DFT results

Within HSE06 on r²SCAN geometries, interstitial Na at the C core of the vacancy-type Frank partial dislocation in hexagonal CSi (#186) (4H polytype, Burgers vector 1/4[0001], line along ⟨11-20⟩, fault plane (0001), lowest core structure found, one defect per 12.3 Å of line) (remark: the same calculation in r2SCAN missed its lab check in Si; the clean core has a lower form, which was corrected for; the core shifts or is rebuilt, so it depends on the defects' spacing) is found to have a dislocation binding energy with the Fermi level at the middle of the band gap, positive if attractive, defect charge +1 in the bulk and 0 at the dislocation core of 3.90 eV and a defect–dislocation binding energy for q = +1, positive for attraction of 3.82 eV.